{"compound": "amorphous SiO2 surface bearing 4.1 OH groups per nm²", "system": "reaction [C4H10O2Si]H* + MoCl5 → [C4H10O2Si]MoCl4* + HCl at a full inhibitor layer of butyltrihydroxysilane (bound by Si(nBu)(OH)3 + H* → SiC4H11O2* + H2O; 2.8 per nm²), 1.45 nm² cell, gas at 10 Pa", "method": "transition-state theory on optB88-vdW//r2SCAN+rVV10", "remark": "not checked against measurements; an unconfirmed saddle; one patch of a glass that a learned potential made; the separated products may be too high; the slab has a lower form; with estimated vibrations", "log10 of the net rate per site in s⁻¹ at 250 °C, ignoring competing reactions": 2.5, "log10 of the net rate per site in s⁻¹ at 400 °C, ignoring competing reactions": 1.8, "log10 of the net rate per site in s⁻¹ at 550 °C, ignoring competing reactions": 1.4}
{"compound": "Si dangling bond backed by two C and one N near the nitrided SiO2/4H-SiC(11-20) interface", "system": "0.6 Å into the 4H-SiC from interface 1, total charge 0, reaction: Si-H + HCl → Si-Cl + H2", "method": "r2SCAN + transition-state theory with a kT/h prefactor", "remark": "one path at one site in one model; not checked against measurements", "log10 of the forward rate constant (s⁻¹) from the ZPE-corrected barrier at 125 °C": 6.2, "log10 of the forward rate constant (s⁻¹) from the ZPE-corrected barrier at 400 °C": 9.2, "log10 of the ZPE-corrected reverse rate constant in s⁻¹ at 125 °C": -7.3, "log10 of the ZPE-corrected reverse rate constant in s⁻¹ at 400 °C": 1.2}
{"compound": "Al1 Rh1", "space_group": "Pm-3m", "system": "randomly distributed substitutional Cu on Al sites, 2.8 per 100 lattice sites, or 6% of the Al sites", "method": "r2SCAN on PBEsol geometries", "approximate Rh share of the projected DOS at the Fermi level [%]": 93, "approximate Al share of the projected DOS at the Fermi level [%]": 4, "approximate Cu share of the projected DOS at the Fermi level [%]": 3}
{"compound": "Si(100)-(2×1) slab, one OH plus one H per dimer, every OH on the same row side, after Cl substitution of 3.4 OH per square nanometre", "system": "1.18 nm² cell", "method": "rev-vdW-DF2//r2SCAN+rVV10", "remark": "r2SCAN+rVV10 missed its lab check on level shifts", "vacuum level shift relative to the unmodified surface, referenced to the electrostatic potential deep in the slab [eV]": 0.93}
{"compound": "monoclinic Ga2O3", "system": "mercury incorporated on the gallium sublattice (Hg_Ga), in its lowest form at each charge", "method": "r²SCAN", "remark": "not checked against measurements", "lowest eigenvalue of the elastic dipole tensor in charge state -1, with the Fermi level at the VBM (positive for lattice expansion) [eV]": 13.6, "middle eigenvalue of the elastic dipole tensor, charge state -1, E_F at the valence band maximum (positive for lattice expansion) [eV]": 15.0, "P_1 in the -1 charge state for E_F = E_v (elastic dipole principal values ordered P_1 ≥ P_2 ≥ P_3, positive for dilatation of the crystal) [eV]": 18.8}
{"compound": "rearranged form of bare C54-TiSi2(001), after adsorbing 5.1 Cl per nm²", "system": "1.57 nm² cell", "method": "r2SCAN+rVV10", "remark": "a rebuilt layer, which a real surface needn't reach; from a provisional projection", "average ICOHP of the Cl-Ti bonds for added Cl coordinated to 1 Ti [eV]": -4.70, "mean BO(Cl–Ti) by ICOBI, added Cl bonded to 1 Ti": 0.90}
{"compound": "free-standing monolayer 1H-MoS2 with a 21.8°, S-S-bonded 5-7 tilt boundary and one adsorbed Li atom", "method": "RPBE on r2SCAN+rVV10 geometries", "remark": "the same calculation in r2SCAN+rVV10 missed its lab check", "adsorption energy at the most stable site, relative to the isolated atom (positive = bound) [eV]": 2.48, "transition-state energy relative to the isolated atom, for passage through the sheet [eV]": -1.53, "most favourable site energy, adatom on the perfect sheet taken as zero [eV]": -1.07, "energy at the through-sheet saddle point with respect to an adatom on the defect-free sheet [eV]": -0.12}
{"compound": "unsupported 5-cation-layer (111) slab cleaved from ferroelectric o-HfO2 (Pca21)", "system": "polar axis c, with 6 H2O taken up on each face per 45 Å² cell", "method": "LDA on r2SCAN+rVV10 geometries", "remark": "the same calculation in r2SCAN+rVV10 missed its lab check; includes the effect of the field from its faces' net charge", "binding energy per adsorbed H2O relative to the pristine film (negative for favorable binding) [eV]": -1.380}